Relaxed structures from a DFT study of Hf(NH)F2 adsorbed on Hf/N-terminated HfN(100)

They can include metastable forms and reference structures, such as a clean host or a free molecule. Learned potentials proposed many of the starting structures, and made any amorphous part.

A slab (F2HHf41N41), relaxed in rev-vdW-DF2 with the first 40 atoms held:
85
Lattice="10.1277 0 0 0 10.1277 0 0 0 25" pbc="T T F"
N 0.01 0 6
Hf 5.074 0 6
N 3.048 1.013 6
Hf 8.112 1.013 6
Hf 1.023 2.026 6
N 6.087 2.026 6
Hf 4.061 3.038 6
N 9.125 3.038 6
N 2.035 4.051 6
Hf 7.099 4.051 6
Hf 0.01 5.064 6
N 5.074 5.064 6
Hf 3.048 6.077 6
N 8.112 6.077 6
N 1.023 7.089 6
Hf 6.087 7.089 6
N 4.061 8.102 6
Hf 9.125 8.102 6
Hf 2.035 9.115 6
N 7.099 9.115 6
Hf 0.01 0 8.265
N 5.074 0 8.265
Hf 3.048 1.013 8.265
N 8.112 1.013 8.265
N 1.023 2.026 8.265
Hf 6.087 2.026 8.265
N 4.061 3.038 8.265
Hf 9.125 3.038 8.265
Hf 2.035 4.051 8.265
N 7.099 4.051 8.265
N 0.01 5.064 8.265
Hf 5.074 5.064 8.265
N 3.048 6.077 8.265
Hf 8.112 6.077 8.265
Hf 1.023 7.089 8.265
N 6.087 7.089 8.265
Hf 4.061 8.102 8.265
N 9.125 8.102 8.265
N 2.035 9.115 8.265
Hf 7.099 9.115 8.265
Hf 8.141 0.999 10.526
Hf 1.031 1.991 10.523
Hf 4.053 3.024 10.524
Hf 7.097 4.05 10.515
Hf 0.012 5.067 10.524
N 5.071 5.063 10.545
Hf 3.052 6.099 10.519
Hf 6.077 7.1 10.527
Hf 9.143 8.125 10.514
Hf 5.047 10.126 10.529
N 3.045 1.01 10.558
N 6.096 2.018 10.562
N 9.129 3.036 10.555
N 2.035 4.051 10.565
N 8.11 6.085 10.555
N 1.026 7.097 10.562
N 4.055 8.11 10.576
Hf 2.033 9.141 10.589
N 7.1 9.119 10.555
N 0.014 10.127 10.59
Hf 6.102 2.036 12.708
Hf 9.129 3.055 12.703
Hf 2.036 4.066 12.707
Hf 5.076 5.056 12.697
Hf 8.1 6.071 12.697
Hf 0.995 7.047 12.716
Hf 7.094 9.112 12.697
N 5.104 0.007 12.805
N 8.114 1.018 12.839
Hf 3.091 1.096 12.819
N 1.01 2.058 12.765
N 7.099 4.053 12.847
N 3.047 6.07 12.808
N 6.098 7.09 12.843
Hf 4.097 8.079 12.818
N 9.108 8.089 12.775
N 4.072 3.064 12.858
N 0.006 5.062 12.853
N 2.037 9.1 12.89
Hf 10.111 0.004 13.009
F 3.774 8.09 14.952
N 0.286 9.88 15.046
Hf 2.275 9.56 15.217
H 9.771 10.068 15.819
F 2.822 0.128 16.919

A slab (F2HHf41N41), relaxed in rev-vdW-DF2 with the first 40 atoms held:
85
Lattice="10.1277 0 0 0 10.1277 0 0 0 25" pbc="T T F"
N 0.01 0 6
Hf 5.074 0 6
N 3.048 1.013 6
Hf 8.112 1.013 6
Hf 1.023 2.026 6
N 6.087 2.026 6
Hf 4.061 3.038 6
N 9.125 3.038 6
N 2.035 4.051 6
Hf 7.099 4.051 6
Hf 0.01 5.064 6
N 5.074 5.064 6
Hf 3.048 6.077 6
N 8.112 6.077 6
N 1.023 7.089 6
Hf 6.087 7.089 6
N 4.061 8.102 6
Hf 9.125 8.102 6
Hf 2.035 9.115 6
N 7.099 9.115 6
Hf 0.01 0 8.265
N 5.074 0 8.265
Hf 3.048 1.013 8.265
N 8.112 1.013 8.265
N 1.023 2.026 8.265
Hf 6.087 2.026 8.265
N 4.061 3.038 8.265
Hf 9.125 3.038 8.265
Hf 2.035 4.051 8.265
N 7.099 4.051 8.265
N 0.01 5.064 8.265
Hf 5.074 5.064 8.265
N 3.048 6.077 8.265
Hf 8.112 6.077 8.265
Hf 1.023 7.089 8.265
N 6.087 7.089 8.265
Hf 4.061 8.102 8.265
N 9.125 8.102 8.265
N 2.035 9.115 8.265
Hf 7.099 9.115 8.265
Hf 8.08 1.004 10.517
Hf 1.034 2.016 10.52
Hf 4.075 3.012 10.517
Hf 7.089 4.02 10.521
Hf 0.015 5.063 10.518
Hf 3.054 6.079 10.526
Hf 6.085 7.102 10.514
Hf 9.115 8.105 10.518
Hf 2.061 9.118 10.521
Hf 5.082 0.017 10.624
N 3.044 1.012 10.563
N 6.09 2.032 10.566
N 9.126 3.03 10.555
N 2.044 4.045 10.552
N 5.078 5.056 10.558
N 8.108 6.066 10.557
N 1.025 7.095 10.556
N 4.072 8.111 10.587
N 7.09 9.117 10.593
N 0.005 10.125 10.562
Hf 9.145 3.039 12.695
Hf 2.032 4.065 12.696
Hf 5.077 5.058 12.7
Hf 8.123 6.058 12.702
Hf 1.019 7.083 12.708
Hf 0.005 10.116 12.7
Hf 2.997 1.014 12.804
N 8.147 1.006 12.769
N 1.011 2.022 12.826
N 4.052 3.044 12.783
N 7.116 4.057 12.822
N 6.103 7.042 12.79
Hf 4.069 8.036 12.783
N 2.022 9.098 12.805
Hf 7.125 9.051 12.81
N 5.052 0.041 12.87
Hf 6.128 2.048 12.948
N 0.013 5.058 12.853
N 3.054 6.06 12.86
N 9.133 8.09 12.856
F 3.161 0.824 14.963
N 6.065 1.759 15.023
Hf 5.083 0.032 15.153
H 6.418 2.289 15.823
F 5.25 9.357 16.897

A slab (F2HHf41N41, net moment 0.2 μB), relaxed in rev-vdW-DF2 with the first 40 atoms held:
85
Lattice="10.1277 0 0 0 10.1277 0 0 0 25" pbc="T T F"
N 0.01 0 6
Hf 5.074 0 6
N 3.048 1.013 6
Hf 8.112 1.013 6
Hf 1.023 2.026 6
N 6.087 2.026 6
Hf 4.061 3.038 6
N 9.125 3.038 6
N 2.035 4.051 6
Hf 7.099 4.051 6
Hf 0.01 5.064 6
N 5.074 5.064 6
Hf 3.048 6.077 6
N 8.112 6.077 6
N 1.023 7.089 6
Hf 6.087 7.089 6
N 4.061 8.102 6
Hf 9.125 8.102 6
Hf 2.035 9.115 6
N 7.099 9.115 6
Hf 0.01 0 8.265
N 5.074 0 8.265
Hf 3.048 1.013 8.265
N 8.112 1.013 8.265
N 1.023 2.026 8.265
Hf 6.087 2.026 8.265
N 4.061 3.038 8.265
Hf 9.125 3.038 8.265
Hf 2.035 4.051 8.265
N 7.099 4.051 8.265
N 0.01 5.064 8.265
Hf 5.074 5.064 8.265
N 3.048 6.077 8.265
Hf 8.112 6.077 8.265
Hf 1.023 7.089 8.265
N 6.087 7.089 8.265
Hf 4.061 8.102 8.265
N 9.125 8.102 8.265
N 2.035 9.115 8.265
Hf 7.099 9.115 8.265
Hf 5.069 0 10.508
N 3.041 1.012 10.549
Hf 8.12 1.03 10.526
Hf 1.012 2.055 10.519
Hf 4.049 3.051 10.516
Hf 7.126 4.063 10.525
Hf 3.015 6.075 10.524
Hf 6.099 7.079 10.524
Hf 9.135 8.073 10.519
Hf 2.019 9.096 10.529
N 0.007 0.005 10.554
N 6.082 2.029 10.55
N 9.126 3.044 10.572
N 2.039 4.052 10.564
Hf 0.009 5.075 10.622
N 5.07 5.065 10.561
N 8.122 6.074 10.566
N 1.018 7.093 10.582
N 4.06 8.098 10.557
N 7.104 9.118 10.561
Hf 0.002 0.012 12.694
Hf 3.045 0.996 12.69
Hf 6.067 2.03 12.694
Hf 5.077 5.069 12.702
Hf 4.078 8.105 12.702
Hf 7.092 9.139 12.707
N 5.067 0.005 12.839
N 8.094 1.002 12.846
N 1.022 2.02 12.791
N 4.069 3.033 12.83
Hf 9.07 2.973 12.825
Hf 2.103 4.013 12.814
N 7.075 4.042 12.805
N 3.059 6.083 12.789
Hf 8.02 6.123 12.81
N 9.102 8.137 12.764
N 0.033 5.061 12.88
N 6.06 7.108 12.857
Hf 1.044 7.188 12.919
N 2.042 9.143 12.856
F 1.759 4.037 14.916
F 9.207 3.201 15.001
Hf 10.053 5.189 14.953
N 0.821 6.925 15.089
H 1.278 7.635 15.664

A slab (F2HHf41N41), relaxed in rev-vdW-DF2 with the first 40 atoms held:
85
Lattice="10.1277 0 0 0 10.1277 0 0 0 25" pbc="T T F"
N 0.01 0 6
Hf 5.074 0 6
N 3.048 1.013 6
Hf 8.112 1.013 6
Hf 1.023 2.026 6
N 6.087 2.026 6
Hf 4.061 3.038 6
N 9.125 3.038 6
N 2.035 4.051 6
Hf 7.099 4.051 6
Hf 0.01 5.064 6
N 5.074 5.064 6
Hf 3.048 6.077 6
N 8.112 6.077 6
N 1.023 7.089 6
Hf 6.087 7.089 6
N 4.061 8.102 6
Hf 9.125 8.102 6
Hf 2.035 9.115 6
N 7.099 9.115 6
Hf 0.01 0 8.265
N 5.074 0 8.265
Hf 3.048 1.013 8.265
N 8.112 1.013 8.265
N 1.023 2.026 8.265
Hf 6.087 2.026 8.265
N 4.061 3.038 8.265
Hf 9.125 3.038 8.265
Hf 2.035 4.051 8.265
N 7.099 4.051 8.265
N 0.01 5.064 8.265
Hf 5.074 5.064 8.265
N 3.048 6.077 8.265
Hf 8.112 6.077 8.265
Hf 1.023 7.089 8.265
N 6.087 7.089 8.265
Hf 4.061 8.102 8.265
N 9.125 8.102 8.265
N 2.035 9.115 8.265
Hf 7.099 9.115 8.265
Hf 8.109 0.991 10.519
Hf 1.021 2.022 10.524
N 6.09 2.026 10.545
Hf 4.063 3.04 10.515
Hf 7.108 4.065 10.524
Hf 0.002 5.098 10.523
Hf 3.02 6.091 10.526
Hf 6.113 7.091 10.528
Hf 2.017 9.092 10.514
Hf 5.084 10.118 10.527
N 3.05 1.004 10.554
N 9.126 3.039 10.565
N 2.031 4.053 10.555
N 5.065 5.072 10.562
N 8.116 6.08 10.558
N 1.018 7.09 10.59
N 4.061 8.098 10.554
Hf 9.128 8.076 10.589
N 7.105 9.108 10.576
N 0.006 10.12 10.562
Hf 0.038 0.043 12.716
Hf 3.061 1.019 12.697
Hf 6.084 2.033 12.697
Hf 9.124 3.023 12.707
Hf 2.032 4.034 12.703
Hf 5.058 5.053 12.708
Hf 4.067 8.105 12.697
N 5.063 0 12.843
N 8.114 1.02 12.808
N 4.061 3.036 12.847
N 0.023 5.031 12.764
Hf 8.069 5.993 12.819
N 3.047 6.072 12.839
N 6.056 7.082 12.804
N 2.053 9.129 12.775
Hf 7.064 9.138 12.819
N 1.027 2.027 12.853
N 7.089 4.025 12.858
N 9.124 8.118 12.891
Hf 1.05 7.087 13.009
N 0.747 7.335 15.045
F 7.384 9.127 14.952
Hf 8.887 7.658 15.215
H 1.387 7.145 15.821
F 8.344 6.961 16.918

A slab (F2HHf41N41), relaxed in rev-vdW-DF2 with the first 40 atoms held:
85
Lattice="10.1277 0 0 0 10.1277 0 0 0 25" pbc="T T F"
N 0.01 0 6
Hf 5.074 0 6
N 3.048 1.013 6
Hf 8.112 1.013 6
Hf 1.023 2.026 6
N 6.087 2.026 6
Hf 4.061 3.038 6
N 9.125 3.038 6
N 2.035 4.051 6
Hf 7.099 4.051 6
Hf 0.01 5.064 6
N 5.074 5.064 6
Hf 3.048 6.077 6
N 8.112 6.077 6
N 1.023 7.089 6
Hf 6.087 7.089 6
N 4.061 8.102 6
Hf 9.125 8.102 6
Hf 2.035 9.115 6
N 7.099 9.115 6
Hf 0.01 0 8.265
N 5.074 0 8.265
Hf 3.048 1.013 8.265
N 8.112 1.013 8.265
N 1.023 2.026 8.265
Hf 6.087 2.026 8.265
N 4.061 3.038 8.265
Hf 9.125 3.038 8.265
Hf 2.035 4.051 8.265
N 7.099 4.051 8.265
N 0.01 5.064 8.265
Hf 5.074 5.064 8.265
N 3.048 6.077 8.265
Hf 8.112 6.077 8.265
Hf 1.023 7.089 8.265
N 6.087 7.089 8.265
Hf 4.061 8.102 8.265
N 9.125 8.102 8.265
N 2.035 9.115 8.265
Hf 7.099 9.115 8.265
N 0.014 -0.001 10.549
Hf 8.105 1.016 10.521
Hf 1.022 2.039 10.516
N 9.124 3.046 10.542
Hf 4.068 3.062 10.52
Hf 7.097 4.057 10.527
Hf 0.034 5.074 10.534
Hf 6.063 7.081 10.531
Hf 9.142 8.09 10.526
Hf 2.043 9.087 10.5
Hf 5.069 10.104 10.53
N 3.047 1.007 10.553
N 6.078 2.023 10.556
N 2.042 4.047 10.555
N 5.073 5.064 10.58
Hf 3.06 6.062 10.563
N 8.117 6.077 10.572
N 1.033 7.089 10.615
N 4.054 8.091 10.618
N 7.105 9.106 10.562
Hf 10.12 0.019 12.687
Hf 3.055 1.006 12.688
Hf 6.096 2.015 12.708
Hf 9.113 3.03 12.691
Hf 8.145 6.079 12.721
Hf 7.09 9.112 12.71
N 2 9.213 12.687
N 1.018 2.008 12.827
N 4.07 3 12.788
Hf 2.01 3.989 12.773
N 0.018 5.074 12.832
Hf 5.146 5.068 12.844
N 3.043 5.962 12.767
N 6.125 7.106 12.803
N 8.108 1.009 12.854
N 7.12 4.05 12.859
Hf 1.089 7.143 12.884
Hf 4.019 8.089 12.879
N 9.147 8.103 12.852
N 5.064 10.116 12.862
N 2.52 7.571 14.685
F 2.095 4.143 14.968
Hf 3.305 5.781 15.188
H 2.287 8.342 15.322
F 4.097 5.857 16.933
